Relaxed structures from a DFT study of N on P's site next to a vacancy of Ga in GaP (F-43m)

They can include metastable forms and reference structures, such as a clean host or a free molecule. Learned potentials proposed many of the starting structures, and made any amorphous part.

A periodic cell (Ga127NP127, charge -1, net moment 2 μB), relaxed in DD-r2SCAN (10.7% exact exchange):
255
Lattice="-10.888 10.888 10.888 10.888 -10.888 10.888 10.888 10.888 -10.888" pbc="T T T"
Ga 8.226 10.837 -8.167
P 6.794 6.796 -6.796
P 12.154 6.836 -6.836
P 9.561 9.428 -6.841
P 6.834 12.224 -6.815
Ga 10.877 5.457 -5.457
Ga 8.179 8.157 -5.459
Ga 13.559 8.168 -5.504
Ga 10.888 10.836 -5.506
Ga 16.323 5.449 -5.449
Ga 5.454 10.89 -5.447
Ga 8.17 13.601 -5.449
Ga 5.438 16.335 -5.434
P 6.805 4.083 -4.083
P 12.245 4.087 -4.087
P 9.517 6.796 -4.072
P 14.946 6.815 -4.112
P 6.809 9.523 -4.088
P 12.245 9.524 -4.091
P 9.537 12.223 -4.113
P 4.087 12.254 -4.082
Ga 5.446 2.725 -2.725
Ga 10.888 2.724 -2.724
Ga 16.346 2.715 -2.715
Ga 8.163 5.442 -2.716
Ga 13.611 5.447 -2.732
Ga 5.446 8.167 -2.724
Ga 10.886 8.164 -2.73
Ga 2.722 10.892 -2.722
Ga 8.169 10.889 -2.733
Ga 5.437 13.624 -2.715
Ga 2.705 16.395 -2.66
P 1.371 1.352 -1.352
P 6.816 1.368 -1.367
P 12.251 1.362 -1.361
P 17.709 1.351 -1.351
P 4.089 4.094 -1.367
P 9.53 4.083 -1.357
P 14.975 4.082 -1.365
P 6.804 6.808 -1.357
P 12.251 6.805 -1.363
P 4.083 9.529 -1.361
P 9.527 9.529 -1.363
P 1.36 12.254 -1.36
P 6.803 12.254 -1.365
P 4.073 14.988 -1.351
P 1.368 17.783 -1.273
Ga 5.437 0.017 -0.017
Ga 10.887 0 0
Ga 16.342 -0.006 0.007
Ga 2.739 2.716 -0.017
Ga 8.168 2.724 0.001
Ga 13.614 2.723 0
Ga 0.004 5.434 0.005
Ga 5.445 5.446 0.001
Ga 10.891 5.446 0
Ga 2.721 8.165 0
Ga 8.167 8.17 0
Ga 5.444 10.892 0
Ga 2.715 13.621 0.006
Ga 0 16.395 0.053
Ga 0.276 -0.159 0.159
N 1.599 -1.122 1.123
P 6.791 -1.358 1.358
P 12.251 -1.361 1.361
P 17.701 -1.365 1.365
P -1.272 1.273 1.354
P 4.074 1.352 1.351
P 9.526 1.36 1.364
P 14.975 1.36 1.361
P 1.363 4.07 1.358
P 6.803 4.082 1.362
P 12.251 4.082 1.363
P 4.081 6.805 1.364
P 9.527 6.806 1.362
P 1.361 9.529 1.361
P 6.804 9.53 1.363
P 4.082 12.254 1.361
P 1.357 14.979 1.364
P -1.325 17.731 1.463
Ga 2.563 -0.158 2.446
Ga 5.417 -2.722 2.722
Ga 10.885 -2.721 2.722
Ga 16.339 -2.723 2.724
Ga 8.155 -0.005 2.717
Ga 13.611 0.005 2.727
Ga 0 2.695 2.722
Ga 5.428 2.707 2.706
Ga 10.887 2.723 2.725
Ga 16.352 2.708 2.723
Ga -2.72 5.435 2.723
Ga 2.717 5.434 2.717
Ga 8.164 5.443 2.723
Ga 13.616 5.441 2.725
Ga 0 8.164 2.722
Ga 5.444 8.165 2.725
Ga 10.888 8.167 2.724
Ga 2.727 10.889 2.727
Ga 8.162 10.894 2.725
Ga -0.002 13.618 2.724
Ga 5.43 13.63 2.723
Ga -2.708 16.348 2.731
Ga 2.672 16.392 2.72
P 3.995 -1.353 3.993
P 1.368 1.273 3.993
P 6.796 -4.078 4.078
P 12.247 -4.082 4.083
P 9.524 -1.358 4.085
P 14.973 -1.359 4.083
P 6.793 1.357 4.077
P 12.251 1.372 4.094
P -1.356 4.075 4.078
P 4.079 4.071 4.077
P 9.525 4.083 4.088
P 14.981 4.077 4.085
P -4.084 6.8 4.084
P 1.363 6.803 4.085
P 6.804 6.804 4.088
P 12.251 6.804 4.086
P -1.361 9.526 4.083
P 4.093 9.53 4.094
P 9.525 9.53 4.086
P 1.363 12.251 4.083
P 6.798 12.26 4.085
P -1.371 14.961 4.092
P 4.058 15 4.073
Ga 10.886 -5.446 5.446
Ga 16.326 -5.446 5.446
Ga 8.157 -2.722 5.441
Ga 13.61 -2.718 5.442
Ga 5.382 -0.016 5.381
Ga 10.885 0.007 5.448
Ga 2.706 2.66 5.381
Ga 8.156 2.717 5.442
Ga -0.001 5.435 5.441
Ga 5.439 5.435 5.442
Ga -2.724 8.165 5.446
Ga 2.728 8.163 5.448
Ga -5.443 10.887 5.442
Ga 0.003 10.888 5.442
Ga -2.725 13.604 5.446
Ga 2.723 13.62 5.441
Ga 13.609 2.741 5.464
Ga 10.887 5.447 5.453
Ga 8.168 8.166 5.453
Ga 5.463 10.888 5.464
Ga 8.168 13.605 5.454
P 6.801 -6.803 6.804
P 12.247 -6.807 6.807
P 9.522 -4.084 6.805
P 14.967 -4.08 6.805
P 6.773 -1.354 6.772
P 12.247 -1.358 6.806
P 4.073 1.351 6.788
P 9.525 1.372 6.812
P -4.082 4.08 6.803
P 1.367 4.051 6.772
P 6.806 4.085 6.809
P 12.255 4.116 6.837
P -6.809 6.812 6.817
P -1.363 6.8 6.805
P 4.093 6.804 6.812
P 9.532 6.81 6.814
P -4.085 9.526 6.807
P 1.363 9.525 6.806
P 6.838 9.534 6.837
P -1.358 12.246 6.805
P 4.087 12.254 6.807
Ga 5.43 -2.723 8.146
Ga 8.146 0 8.147
Ga -0.001 2.708 8.145
Ga 2.722 5.425 8.147
Ga 10.904 -8.181 8.181
Ga 8.168 -5.453 8.171
Ga 13.609 -5.442 8.165
Ga 10.884 -2.723 8.166
Ga 2.715 -0.006 8.155
Ga 5.437 2.715 8.152
Ga 10.887 2.743 8.181
Ga -2.732 5.447 8.171
Ga 8.17 5.449 8.176
Ga -5.46 8.183 8.181
Ga -0.001 8.163 8.166
Ga 5.464 8.165 8.181
Ga 10.888 8.166 8.194
Ga -8.149 10.905 8.172
Ga -2.72 10.887 8.164
Ga 2.726 10.889 8.166
Ga 8.228 10.872 8.228
P 9.533 -6.817 9.531
P 6.798 -4.084 9.516
P 12.245 -4.083 9.529
P 4.082 -1.361 9.522
P 9.515 -1.358 9.516
P 1.36 1.36 9.522
P 6.803 1.366 9.523
P -1.363 4.077 9.516
P 4.087 4.082 9.522
P -4.095 6.812 9.531
P 1.363 6.794 9.516
P -6.814 9.538 9.536
P -1.362 9.524 9.529
P 4.087 9.527 9.528
P 9.537 4.113 9.553
P 6.834 6.815 9.553
P 9.616 9.534 9.615
Ga 8.228 -8.228 10.904
Ga 5.463 -5.463 10.888
Ga 2.727 -2.726 10.887
Ga 8.162 -2.724 10.882
Ga -0.005 0.005 10.887
Ga 5.444 0.001 10.884
Ga 10.883 0.002 10.883
Ga -2.742 2.741 10.888
Ga 2.722 2.723 10.884
Ga 8.169 2.733 10.887
Ga -0.003 5.441 10.882
Ga 5.454 5.448 10.887
Ga -5.506 5.507 10.904
Ga -2.733 8.171 10.893
Ga 2.723 8.162 10.883
Ga 8.228 8.166 10.941
Ga -8.325 8.442 11.046
P 6.838 -6.837 12.242
P 4.093 -4.094 12.246
P 9.525 -4.085 12.246
P 1.361 -1.361 12.247
P 6.804 -1.363 12.247
P -1.373 1.372 12.246
P 4.083 1.362 12.247
P 9.527 1.363 12.247
P -4.115 4.116 12.242
P 1.359 4.082 12.247
P -1.364 6.804 12.246
P 4.085 6.805 12.247
P -6.893 6.895 12.241
P 6.809 4.088 12.253
Ga 5.444 -2.725 13.611
Ga 2.722 0 13.611
Ga 8.167 0 13.606
Ga -0.004 2.723 13.611
Ga 5.446 2.725 13.61
Ga -2.731 5.447 13.611
Ga 2.722 5.446 13.606
P 4.081 -1.364 14.971
P 1.357 1.36 14.971
P 6.804 1.358 14.968
P -1.366 4.083 14.972
P 4.079 4.083 14.968
Ga 2.717 -2.717 16.342
Ga 0.004 -0.005 16.342
Ga 2.721 2.724 16.33
P 1.363 -1.358 17.707
P -1.355 1.357 17.705
P 4.089 1.368 17.682

A periodic cell (Ga127NP127, charge -2, net moment 1 μB), relaxed in DD-r2SCAN (10.7% exact exchange):
255
Lattice="-10.888 10.888 10.888 10.888 -10.888 10.888 10.888 10.888 -10.888" pbc="T T T"
P 9.527 12.243 -9.526
Ga 8.163 10.877 -8.16
P 9.525 9.515 -6.807
P 6.796 12.244 -6.796
Ga 13.59 8.142 -5.463
Ga 5.452 5.448 -5.442
Ga 8.159 8.148 -5.444
Ga 5.423 10.888 -5.424
Ga 10.882 10.878 -5.449
P 12.236 4.104 -4.082
P 9.529 6.796 -4.09
P 14.965 6.801 -4.088
P 6.798 9.525 -4.081
P 12.245 9.519 -4.09
P 4.052 12.245 -4.054
Ga 5.443 2.73 -2.729
Ga 16.332 2.722 -2.721
Ga 8.156 5.449 -2.734
Ga 13.6 5.443 -2.726
Ga 2.716 5.457 -2.715
Ga 5.427 8.177 -2.713
Ga 10.878 8.157 -2.732
Ga 2.655 10.915 -2.657
Ga 8.161 10.888 -2.723
Ga 5.436 13.618 -2.722
Ga 2.723 16.336 -2.713
P 6.8 1.364 -1.362
P 12.248 1.361 -1.362
P 4.075 4.086 -1.359
P 9.522 4.085 -1.366
P 14.968 4.082 -1.36
P 6.796 6.811 -1.36
P 12.243 6.806 -1.36
P 4.065 9.543 -1.352
P 9.525 9.527 -1.362
P 6.803 12.252 -1.365
P 4.081 14.967 -1.365
P 1.288 12.26 -1.271
P 1.35 17.66 -1.335
Ga 2.717 2.724 0
Ga 8.16 2.729 -0.004
Ga 13.611 2.718 0
Ga 10.882 5.442 -0.004
Ga 16.329 5.444 -0.002
Ga -0.007 5.458 0.006
Ga 5.421 5.466 0.002
Ga 2.659 8.232 0.013
Ga 8.16 8.169 0
Ga 13.605 8.165 -0.003
Ga 5.432 10.904 0.007
Ga 2.661 13.689 0.046
Ga 5.431 16.337 -0.009
Ga 2.721 19.036 -0.007
Ga 0.005 21.765 -0.002
Ga 0.072 16.224 0.095
P 1.27 9.619 1.348
P 4.074 12.272 1.342
P 6.803 -1.361 1.36
P 4.079 1.36 1.361
P 9.526 1.363 1.359
P 14.974 1.357 1.362
P 1.357 4.087 1.362
P 6.792 4.095 1.359
P 12.249 4.083 1.361
P 4.048 6.84 1.356
P 9.524 6.806 1.362
P 6.8 9.532 1.361
P 6.799 14.973 1.356
P -1.346 17.644 1.377
P 4.075 17.684 1.364
P 1.359 20.403 1.36
P 1.275 14.813 1.506
Ga 10.89 -2.723 2.723
Ga 2.716 -0.01 2.716
Ga 8.164 0.001 2.721
Ga 13.613 -0.006 2.727
Ga -0.001 2.722 2.721
Ga 5.44 2.724 2.722
Ga 10.887 2.722 2.724
Ga 16.333 2.722 2.726
Ga 8.16 5.446 2.724
Ga 13.611 5.447 2.723
Ga -2.717 5.458 2.715
Ga 2.718 5.455 2.724
Ga 0 8.202 2.723
Ga 5.43 8.178 2.723
Ga 10.888 8.165 2.725
Ga 2.69 10.931 2.692
Ga 8.164 10.884 2.728
Ga 5.429 13.61 2.723
Ga 2.658 16.271 2.654
Ga 0 19.02 2.723
Ga -2.627 16.224 2.794
P -1.374 9.619 3.993
P -3.994 12.26 4.011
P -1.217 14.813 3.998
P 12.253 -4.082 4.084
P 4.075 -1.369 4.079
P 9.529 -1.359 4.083
P 14.976 -1.371 4.083
P 1.359 1.358 4.082
P 6.802 1.362 4.083
P 12.25 1.36 4.085
P -1.361 4.087 4.08
P 4.082 4.089 4.085
P 9.523 4.084 4.086
P 14.972 4.085 4.086
P 1.355 6.818 4.078
P 6.797 6.81 4.086
P 12.249 6.806 4.088
P 9.524 9.517 4.095
P 4.062 9.55 4.072
P 6.804 12.249 4.083
P 1.392 12.268 4.114
P 4.083 14.992 4.071
P -4.058 17.66 4.072
P 1.357 17.663 4.08
Ga 10.888 -5.441 5.446
Ga 8.163 -2.723 5.44
Ga 5.434 -0.006 5.438
Ga -2.723 2.724 5.44
Ga 2.721 2.72 5.444
Ga -5.437 5.457 5.438
Ga 0.001 5.455 5.441
Ga -2.71 8.232 5.382
Ga 2.717 8.18 5.44
Ga -5.38 10.915 5.378
Ga -0.031 10.931 5.412
Ga 5.436 10.89 5.442
Ga 8.165 13.606 5.445
Ga -2.677 13.689 5.383
Ga 2.72 13.655 5.442
Ga -0.069 16.271 5.38
Ga 5.439 16.331 5.435
Ga 13.604 -2.712 5.455
Ga 10.88 0.007 5.455
Ga 8.167 2.717 5.455
Ga 13.606 2.726 5.455
Ga 5.45 5.441 5.456
Ga 10.889 5.441 5.456
Ga 8.168 8.145 5.467
P 12.252 -6.803 6.807
P 9.526 -4.079 6.807
P 14.967 -4.079 6.807
P 6.796 -1.367 6.794
P 12.241 -1.352 6.817
P -1.362 1.36 6.802
P 4.083 1.36 6.806
P 9.523 1.361 6.818
P -4.082 4.086 6.798
P 1.362 4.089 6.805
P 6.81 4.078 6.82
P 12.245 4.08 6.815
P -1.367 6.84 6.77
P 4.082 6.811 6.804
P 9.521 6.772 6.84
P -4.074 9.543 6.788
P 6.801 9.522 6.809
P 12.248 9.517 6.811
P 1.349 9.55 6.785
P -6.777 12.245 6.775
P 9.528 12.245 6.809
P -1.381 12.272 6.797
P 4.079 12.256 6.801
P -4.088 14.967 6.804
Ga -2.721 5.466 8.144
Ga -5.436 8.177 8.149
Ga -8.147 10.888 8.146
Ga 10.891 -8.166 8.168
Ga 8.164 -5.444 8.164
Ga 5.435 -2.727 8.158
Ga 10.868 -2.701 8.181
Ga 2.715 -0.006 8.157
Ga 8.146 -0.012 8.174
Ga -0.001 2.724 8.163
Ga 5.459 2.704 8.182
Ga 10.887 2.722 8.2
Ga 2.734 5.441 8.173
Ga 8.192 5.375 8.239
Ga 5.456 8.148 8.179
Ga 10.898 8.14 8.186
Ga 0 8.178 8.152
Ga -2.716 10.904 8.155
Ga 2.719 10.89 8.159
Ga 8.17 10.876 8.173
Ga 0 13.61 8.152
P 9.528 -6.803 9.529
P 6.798 -4.089 9.521
P 12.238 -4.068 9.531
P 4.071 -1.367 9.519
P 9.519 -1.343 9.537
P 1.361 1.362 9.525
P 6.817 1.358 9.54
P -1.364 4.095 9.514
P 4.097 4.078 9.533
P -4.082 6.811 9.518
P 1.363 6.81 9.519
P 6.819 6.784 9.542
P -6.804 9.525 9.521
P -1.362 9.532 9.523
P 4.086 9.522 9.524
P 9.527 9.511 9.535
P -9.519 12.244 9.519
P 6.806 12.245 9.529
P 9.536 4.001 9.625
Ga 8.167 -8.167 10.89
Ga 8.148 -2.704 10.871
Ga -0.002 0.001 10.887
Ga 5.451 -0.012 10.869
Ga -2.727 2.729 10.883
Ga 2.732 2.717 10.89
Ga 0.002 5.446 10.883
Ga 5.516 5.375 10.915
Ga 2.744 8.145 10.891
Ga 8.192 8.125 10.915
Ga -2.723 8.169 10.883
Ga -5.446 10.888 10.884
Ga 0.005 10.884 10.887
Ga 5.45 10.876 10.892
Ga 10.62 0.181 11.042
Ga 8.333 2.465 11.055
N 9.279 1.116 12.001
P 4.084 -4.079 12.249
P 9.523 -4.063 12.246
P 6.814 -1.343 12.242
P -1.364 1.363 12.249
P 4.095 1.361 12.245
P 1.363 4.084 12.246
P -1.361 6.806 12.247
P 4.117 6.772 12.244
P 1.372 9.517 12.247
P 6.806 -6.803 12.251
P 1.36 -1.359 12.251
P 6.902 4.001 12.259
P 6.812 9.511 12.25
Ga 8.319 0.181 13.343
Ga 5.458 -2.701 13.591
Ga 2.732 0.007 13.603
Ga 0.001 2.722 13.61
Ga 5.477 2.722 13.61
Ga -2.727 5.442 13.605
Ga 2.733 5.441 13.612
Ga 5.463 8.14 13.621
Ga -5.455 8.157 13.6
P 6.808 -4.068 14.961
P 4.094 -1.352 14.964
P 1.363 1.36 14.972
P -1.362 4.083 14.971
P 4.093 4.08 14.968
P -4.083 6.806 14.966
Ga 2.733 -2.712 16.327
Ga 0.004 -0.006 16.336
Ga 2.732 2.726 16.329
P 4.084 -4.079 17.689
P -4.083 4.082 17.691

A periodic cell (Ga127NP127, charge -3), relaxed in DD-r2SCAN (10.7% exact exchange):
255
Lattice="-10.888 10.888 10.888 10.888 -10.888 10.888 10.888 10.888 -10.888" pbc="T T T"
Ga 11.139 8.342 -8.342
Ga 8.241 10.97 -8.241
P 9.599 9.54 -6.903
P 6.824 6.821 -6.821
P 12.249 6.822 -6.822
P 6.814 12.241 -6.811
Ga 5.463 5.459 -5.458
Ga 10.909 5.463 -5.463
Ga 8.234 8.194 -5.518
Ga 5.456 10.9 -5.452
P 6.808 4.087 -4.087
P 12.25 4.085 -4.085
P 4.091 6.806 -4.089
P 9.535 6.813 -4.099
P 6.837 9.524 -4.117
P 4.083 12.252 -4.079
Ga 5.431 2.727 -2.727
Ga 10.889 2.723 -2.723
Ga 16.358 2.701 -2.7
Ga 2.729 5.429 -2.726
Ga 13.618 5.437 -2.717
Ga 8.172 5.454 -2.736
Ga 5.466 8.169 -2.745
Ga 10.895 8.171 -2.735
Ga 2.722 10.891 -2.72
Ga 8.169 10.892 -2.736
Ga 5.433 13.625 -2.715
Ga 2.693 16.406 -2.653
P 6.791 1.359 -1.358
P 12.251 1.361 -1.361
P 17.721 1.356 -1.355
P 4.076 4.073 -1.353
P 9.522 4.084 -1.363
P 14.978 4.077 -1.357
P 1.362 6.795 -1.361
P 6.808 6.804 -1.363
P 12.248 6.805 -1.362
P 4.092 9.523 -1.371
P 9.528 9.528 -1.365
P 1.36 12.253 -1.359
P 6.803 12.251 -1.365
P 4.074 14.987 -1.352
P 1.348 17.791 -1.289
Ga 2.646 2.647 -0.082
Ga 5.401 0 0
Ga 10.887 0 0
Ga 16.366 0 0.001
Ga 8.151 2.718 -0.003
Ga 13.619 2.719 0.006
Ga 0 5.41 0.001
Ga 5.435 5.431 -0.011
Ga 10.885 5.443 0
Ga 2.724 8.156 -0.008
Ga 8.167 8.165 -0.003
Ga -0.001 10.888 0
Ga 5.444 10.888 -0.002
Ga 2.716 13.623 0.008
Ga -0.001 16.374 0
P 3.984 1.289 1.349
P -1.289 17.791 1.349
P 6.788 -1.363 1.363
P 12.253 -1.36 1.36
P 17.728 -1.352 1.352
P 9.523 1.359 1.361
P 14.981 1.361 1.363
P 1.351 4.048 1.352
P 6.77 4.051 1.364
P 12.249 4.083 1.364
P -1.362 6.795 1.363
P 4.078 6.795 1.359
P 9.516 6.795 1.365
P 1.359 9.522 1.36
P 6.804 9.525 1.362
P 4.083 12.25 1.361
P -1.36 12.253 1.361
P 1.362 14.988 1.363
N 1.617 -1.617 1.618
Ga 2.546 -0.252 2.546
Ga -0.083 2.647 2.647
Ga 5.428 -2.737 2.737
Ga 10.89 -2.722 2.722
Ga 16.363 -2.696 2.696
Ga 8.152 -0.008 2.717
Ga 13.619 0.008 2.725
Ga 5.369 2.653 2.694
Ga 10.884 2.721 2.723
Ga 16.347 2.726 2.73
Ga -2.727 5.429 2.73
Ga 2.695 5.413 2.696
Ga 8.142 5.421 2.719
Ga 13.607 5.45 2.732
Ga -0.009 8.156 2.725
Ga 5.438 8.156 2.719
Ga 10.879 8.163 2.732
Ga -2.721 10.891 2.723
Ga 2.721 10.885 2.722
Ga 8.168 10.882 2.732
Ga 0.007 13.623 2.717
Ga 5.451 13.605 2.731
Ga 2.736 16.347 2.737
Ga -2.654 16.406 2.694
P 1.348 1.289 3.985
P 6.812 -4.09 4.09
P 12.25 -4.083 4.083
P 4.065 -1.362 4.066
P 9.526 -1.361 4.083
P 14.98 -1.359 4.079
P 6.788 1.353 4.075
P 12.252 1.371 4.093
P -1.354 4.073 4.077
P 4.066 4.063 4.067
P 9.524 4.079 4.084
P 14.97 4.089 4.091
P -4.09 6.806 4.092
P 1.358 6.795 4.079
P 6.798 6.797 4.082
P 12.247 6.809 4.093
P -1.372 9.523 4.093
P 4.082 9.525 4.083
P 9.526 9.525 4.093
P 1.36 12.25 4.083
P 6.81 12.246 4.091
P -4.08 12.252 4.084
P -1.353 14.987 4.075
P 4.089 14.963 4.09
Ga 2.736 -2.737 5.429
Ga 13.619 -2.719 5.438
Ga -0.001 0 5.402
Ga 5.424 -0.022 5.425
Ga 10.888 0.002 5.445
Ga -2.727 2.727 5.432
Ga 2.693 2.653 5.37
Ga 8.151 2.715 5.434
Ga -0.012 5.431 5.436
Ga 5.429 5.424 5.43
Ga 2.719 8.156 5.438
Ga -0.003 10.888 5.445
Ga -2.716 13.625 5.434
Ga 5.455 -5.456 5.456
Ga 10.9 -5.455 5.455
Ga 8.17 -2.73 5.451
Ga 13.606 2.746 5.467
Ga -5.459 5.459 5.464
Ga 10.876 5.452 5.457
Ga -2.746 8.169 5.467
Ga 8.161 8.158 5.459
Ga -5.453 10.9 5.457
Ga 5.454 10.875 5.455
Ga 2.73 13.605 5.451
P 6.813 -6.814 6.814
P 12.243 -6.815 6.815
P 4.089 -4.09 6.813
P 9.53 -4.091 6.811
P 1.362 -1.363 6.788
P 6.803 -1.363 6.803
P 12.251 -1.362 6.805
P -1.359 1.359 6.792
P 4.074 1.353 6.789
P 9.524 1.365 6.804
P -4.088 4.087 6.809
P 1.364 4.051 6.771
P 6.8 4.079 6.801
P 12.252 4.117 6.838
P -6.822 6.821 6.825
P -1.364 6.804 6.809
P 4.082 6.797 6.799
P 9.534 6.811 6.815
P -4.118 9.524 6.838
P 1.361 9.525 6.805
P 6.814 9.532 6.815
P -6.812 12.242 6.815
P 4.09 12.246 6.811
P -1.366 12.251 6.804
Ga 2.718 5.421 8.143
Ga 10.958 -8.239 8.239
Ga 8.187 -5.471 8.188
Ga 5.451 -2.73 8.171
Ga 10.893 -2.731 8.169
Ga 2.716 -0.008 8.153
Ga 8.164 -0.002 8.165
Ga -0.004 2.718 8.152
Ga 5.433 2.715 8.152
Ga 10.884 2.736 8.17
Ga -2.737 5.454 8.173
Ga 8.161 5.457 8.161
Ga -5.519 8.194 8.235
Ga -0.004 8.165 8.168
Ga 5.459 8.158 8.162
Ga 10.805 8.242 8.241
Ga 8.238 10.818 8.239
Ga -2.737 10.892 8.17
Ga 2.731 10.882 8.169
Ga -8.242 10.97 8.242
P 9.532 -6.834 9.533
P 6.81 -4.091 9.531
P 4.083 -1.361 9.526
P 9.527 -1.364 9.527
P 1.36 1.359 9.523
P 6.803 1.365 9.525
P -1.364 4.084 9.523
P 4.083 4.079 9.525
P 9.529 4.097 9.53
P -4.1 6.814 9.536
P 1.364 6.795 9.517
P 6.814 6.811 9.535
P -1.365 9.528 9.529
P 4.093 9.525 9.527
P 12.122 -9.65 9.65
P -6.904 9.54 9.599
P 9.649 9.654 9.65
Ga 8.241 8.242 10.806
Ga 5.454 -5.455 10.901
Ga 2.721 -2.722 10.891
Ga 8.168 -2.731 10.894
Ga -0.001 0 10.888
Ga 5.444 0.002 10.888
Ga -2.724 2.723 10.89
Ga 2.722 2.721 10.885
Ga 8.169 2.736 10.885
Ga 0 5.443 10.886
Ga -5.464 5.463 10.91
Ga 5.456 5.452 10.877
Ga -2.736 8.171 10.896
Ga 2.731 8.163 10.88
Ga 8.238 -8.239 10.959
Ga -8.342 8.342 11.14
P 9.649 -9.65 12.122
P 6.814 -6.815 12.244
P 1.363 4.083 12.25
P -1.362 6.805 12.249
P 4.092 6.809 12.247
P 4.082 -4.083 12.251
P 1.359 -1.36 12.254
P 6.804 -1.362 12.252
P -1.361 1.361 12.252
P 4.092 1.371 12.253
P -4.085 4.085 12.251
P 6.837 4.117 12.252
P -6.823 6.822 12.25
Ga 5.438 -2.719 13.62
Ga 2.724 0.008 13.62
Ga 0.005 2.719 13.62
Ga 5.466 2.746 13.607
Ga -2.718 5.437 13.619
Ga 2.731 5.45 13.607
P 4.078 -1.359 14.981
P 1.362 1.361 14.981
P -1.358 4.077 14.979
P 4.091 4.089 14.97
Ga 2.729 2.726 16.347
Ga 2.695 -2.696 16.364
Ga 0 0 16.366
Ga -2.701 2.701 16.359
P 1.351 -1.352 17.729
P -1.356 1.356 17.722
